Calculated properties

1. W-on-Al substitutional defect at a CsCl-type NiAl Σ5 (210)[001] symmetric tilt CSL boundary, 1.36 solute atoms per nm²: DFT (PBEsol) (remark: not checked against measurements) minimum E_seg with respect to an equivalent bulk NiAl site (negative if bound) -0.82 eV